Simulation summary

crystal & symmetry & system & method & remark & result & observed \\
\hline
MoNiAs & P-62m & - & MACE-MPA-0 (machine-learned potential) & without LO-TO splitting & highest phonon wavenumber at q = 0 (without LO–TO splitting) 264 cm⁻¹ & - \\
cesium magnesium lead selenide (Cs2MgPbSe4) & #121 & - & PBEsol & doubtful & me* 0.86 mₑ & - \\
BaTa2O6 & C2/m & - & PBEsol & - & static relative permittivity 14.2 & BaTa2O6 (phase not stated): static permittivity = 22 (film) \\
Rh2CuAl3 intermetallic & #123 & - & HSEsol & - & computed band gap 0.00 eV & - \\
RbScGeBr2Cl4 & C2 & - & PET-OMat-S (machine-learned potential) & - & formation energy -1.76 eV/atom & - \\
Ba2ZnWO6 & Fm-3m & +3.6% biaxial strain in the (110) plane & BEEF-vdW & - & computed smallest direct gap 2.930 eV & - \\
SnSi7 & Cm & +1.6% biaxial strain in the (001) plane & B3PW91 & - & computed smallest direct gap 1.570 eV & - \\
CrCu2Pd intermetallic & #123 & - & r2SCAN+rVV10 & - & volume per atom 13.1 Å3/atom & - \\